{"compound": "SiO2 on pseudomorphic Si0.75Ge0.25(001) with the in-plane lattice constant of Si", "system": "Si dangling bond (backed by two Si and one Ge, a centre of the Pb family) with added Br near the interface, 0.9 Å into the Si0.75Ge0.25 from interface 1", "method": "DFT-r2SCAN", "remark": "one site in one model; the site was built around H, so may be tight; a lower structure may be missing; not checked against measurements", "binding energy (positive if bound) relative to a free Br atom (charge 0 before and after) [eV]": 3.32, "binding energy (positive if bound) relative to a free Br atom (Fermi level at the VBM of Si0.75Ge0.25) [eV]": 3.32, "binding energy (positive if bound) relative to a free Br atom (Fermi level at mid-gap of Si0.75Ge0.25) [eV]": 3.32, "binding energy (positive if bound) relative to a free Br atom (Fermi level at the CBM of Si0.75Ge0.25) [eV]": 3.09}
{"compound": "As dangling bond backed by one each of As, Ga and In, with an Br atom added, near the interface of Al2O3 on As-terminated In0.5Ga0.5As(001)", "system": "0.9 Å into the In0.5Ga0.5As from interface 1, the upper As-terminated (001) face of In0.5Ga0.5As against Al2O3", "method": "DFT-HSE06", "remark": "one site in one model; the site was built around H, so may be tight; a lower structure may be missing; the passivant also bonds to other atoms; not checked against measurements", "binding energy (positive if bound) relative to a free Br atom (Fermi level at mid-gap of In0.5Ga0.5As) [eV]": 1.91, "binding energy (positive if bound) relative to a free Br atom (Fermi level at the CBM of In0.5Ga0.5As) [eV]": 1.65}